1. Mn2La3Sb3O14 (R-3m), (10-11) surface: r2SCAN (remark: may be polar) surface energy per unit area 0.96 J/m^2